DFT results

According to Meep, on r2SCAN, hexagonal MgAu$_2$Ga$_2$ (space group P6$_3$/mmc, No. 194) has a contrast of the mask's dense lines of 94.0 % and a mask's difference in best focus between two pitches of 15.7 nm.
According to Meep, on r2SCAN, monoclinic Bi$_4$As$_3$S (space group Pm, No. 6) has a contrast of the mask's dense lines of 94.4 % and a mask's difference in best focus between two pitches of 12.6 nm.